DFT results

Task: estimate the HSE06 hybrid DFT result for La2UO6 [Cc].
Answer: calculated minimum direct band gap 3.63 eV

Q: What does HSE06 hybrid DFT give for MnNaO<sub>8</sub>W<sub>2</sub> [P-1]?
A: The calculated minimum direct band gap is 3.07 eV.

Q: What does HSE06 hybrid DFT give for CsS<sub>3</sub>Ta [P2<sub>1</sub>]?
A: The calculated minimum direct band gap is 1.21 eV.

Task: estimate the HSE06 hybrid DFT result for LaAgO2 [R-3m].
Answer: calculated minimum direct band gap 4.29 eV and mass density 5.96 g/cm^3

Q: What does HSE06 hybrid DFT give for C<sub>36</sub>GeSi<sub>35</sub> [P3m1]?
A: The calculated minimum direct band gap is 3.15 eV.

Task: estimate the r2SCAN meta-GGA result for BBe<sub>2</sub>FO<sub>3</sub> [R-3c].
Answer: calculated minimum direct band gap 6.87 eV

Q: What does HSE06 hybrid DFT give for KS<sub>5</sub>Sc<sub>3</sub> [C2/m]?
A: The calculated minimum direct band gap is 2.55 eV.

Task: estimate the HSE06 hybrid DFT result for tricopper phosphide [Pm-3m].
Answer: calculated minimum direct band gap 1.44 eV, mass density 4.30 g/cm^3 and decomposition energy ΔE<sub>d</sub> (compound minus competing phases) 198 meV atom⁻¹
Measurements on Cu3P (Cu3As type, hexagonal) find a density of 7.15 g/cm³.

Task: estimate the HSE06 hybrid DFT result for Cu<sub>2</sub>HfS<sub>6</sub>Si<sub>2</sub> [C2].
Answer: calculated minimum direct band gap 2.06 eV and bandgap calculated with spin–orbit coupling (SOC) 1.97 eV

Q: What does HSE06 hybrid DFT give for BeGaSiN3 [Pna21]?
A: The calculated minimum direct band gap is 5.69 eV, the bandgap calculated with spin–orbit coupling (SOC) is 5.69 eV, the mass density is 4.47 g/cm^3 and the decomposition energy ΔE<sub>d</sub> (compound minus competing phases) is 34 meV atom⁻¹.

Task: estimate the HSE06 hybrid DFT result for Lu2Sc2GaAl3O12 [P-1].
Answer: calculated minimum direct band gap 6.92 eV, mass density 6.63 g/cm^3 and decomposition energy ΔE<sub>d</sub> (compound minus competing phases) 54 meV atom⁻¹

Task: estimate the HSE06 hybrid DFT result for B<sub>2</sub>O<sub>6</sub>SnV [R-3].
Answer: calculated minimum direct band gap 2.32 eV

Q: What does HSE06 hybrid DFT give for AgGeH<sub>3</sub>I<sub>3</sub>P [Cc]?
A: The calculated minimum direct band gap is 2.32 eV, the mass density is 3.77 g/cm^3 and the decomposition energy ΔE<sub>d</sub> (compound minus competing phases) is -10 meV atom⁻¹.

Q: What does r2SCANh give for CuS<sub>2</sub>Ti [R3m]?
A: The calculated minimum direct band gap is 1.00 eV, the mass density is 4.27 g/cm^3 and the decomposition energy ΔE<sub>d</sub> (compound minus competing phases) is 48 meV atom⁻¹.

Q: What does HSE06 hybrid DFT give for NbO<sub>5</sub>V [Pnma]?
A: The calculated minimum direct band gap is 3.31 eV.

Task: estimate the HSE06 hybrid DFT result for Hf2TiO6 [P21/c].
Answer: calculated minimum direct band gap 4.50 eV and bandgap calculated with spin–orbit coupling (SOC) 4.50 eV